DFT results

According to HSE, tetragonal thallium indium ditelluride [I4/mcm, tetragonal] has a computed least direct gap of 1.08 eV.